crystal & space group & theory & undoped Seebeck coefficient (900 K) [μV/K] \\
\hline
Ag4Bi2O5 & Pnna & r²SCAN + spin-orbit coupling & -590 \\